compound; symmetry; case; theory; remark; result
rutile-type vanadium difluoride; -; neutral H interstitial (H_i), +0.5% biaxial (001) strain, 24-atom supercell, F-rich conditions; DFT-PBEsol; -; E_f 0.85 eV
AsGeSe; -; In substitutional on Ge (In_Ge) (site 2 of 2) in a sheet, 1 out of 8; DFT-PBEsol; -; ionization energy 5.60 eV
Cr2GeSiTe6; R3, #146; freestanding sheet, 1 ML; PBE+D3(BJ); -; energy of cleavage 0.43 J m-2
Ba2NbO6Ti; P4/mmm, #123; neutral O vacancy (V_O) (next to 1 Nb and 1 Ti), 30-atom simulation cell, with respect to the elemental phases; MACE-MPA-0 (machine-learned potential); -; E_f 5.88 eV
magnesium germanium diphosphide(010) slab; Pna2_1, #33; 12.2 Å thick film; DFT-r2SCAN; -; ionization energy 5.69 eV
antifluorite diberyllium boride; -; -; PBEsol+D3(BJ); -; "DOS within ~0.2 eV of E_F 0.251 states/eV per atom; average band velocity magnitude at E_F 9.578 10⁵ m/s"
Ge7Pb; P3m1, #156; -; GFN1-xTB (tight binding); -; DOS within ~0.4 eV of E_F 0.138 states/eV per atom
lanthanum yttriate(010) slab; C2/m, #12; 3.8 Å thick film; DFT-PBEsol; -; surface energy 0.99 J m-2
AlFe2Mn; Immm, #71; Pb substitutional on Al (Pb_Al), in-plane biaxial strain of +0.75%, (100) orientation (pseudocubic {110}), 1-in-8 substitution; DFT-PBEsol; -; "a-axis lattice constant 4.001 Å; b lattice parameter 3.990 Å; c 5.628 Å; average distance from the impurity site to the 8 nearest atoms 2.541 Å; volume change per atom 1.429 %"
MoP2Ti; Imm2, #44; S substitutional on P (S_P) (next to 4 Mo and 2 Ti), 1 out of 18; DFT-r2SCAN; -; ΔE_sub -0.07 eV
CdSnPAs; R3m; (11-20) surface, 4.2 Å film; DFT-PBEsol; -; electron affinity 4.20 eV
BiSbSTe2; R3m; sheet, 1 layer; r²SCAN+D3(BJ); doubtful: it includes the strain energy of another functional's geometry; ΔH_f -0.15 eV/atom